We ran r2SCAN+rVV10 on monoclinic HgAg2SiSe3S [Cm] and found that its density is 6.11 g/cm³, its energy above competing phases is 42 meV/atom and its cohesive energy is 3.20 eV/atom.
We ran r2SCAN meta-GGA on tetragonal iron palladium (FePd) [P4/mmm] and found that its density is 9.84 g/cm³, its energy above competing phases is 4 meV/atom, its cohesive energy is 4.50 eV/atom and its states at Fermi level is 0.62 per eV per atom.
When triclinic TiGaLiGeO6 [P1] is calculated with r2SCAN meta-GGA, the density is 4.72 g/cm³ and the cohesive energy is 5.38 eV/atom.
When cubic Ga3Co8Mn4Sc [Pm-3m] is calculated with r2SCAN meta-GGA, the density is 8.19 g/cm³, the energy above competing phases is 87 meV/atom, the cohesive energy is 4.14 eV/atom and the states at Fermi level is 0.92 per eV per atom.
We ran r2SCAN meta-GGA on orthorhombic MoNb2Zr2N6 [Cmcm] and found that its density is 7.18 g/cm³, its energy above competing phases is -90 meV/atom and its cohesive energy is 6.79 eV/atom.
We ran r2SCAN meta-GGA on orthorhombic Zn2CuTlAs2S6 [I222] and found that its density is 4.66 g/cm³ and its cohesive energy is 3.21 eV/atom.
We ran r2SCAN+rVV10 on orthorhombic Bi2Sr3O [Cmcm] and found that its density is 6.31 g/cm³, its energy above competing phases is 40 meV/atom, its cohesive energy is 3.95 eV/atom and its states at Fermi level is 0.15 per eV per atom.
When orthorhombic NbNaSiO5 [Pna21] is calculated with r2SCAN meta-GGA, the density is 3.30 g/cm³, the energy above competing phases is 49 meV/atom and the cohesive energy is 6.11 eV/atom.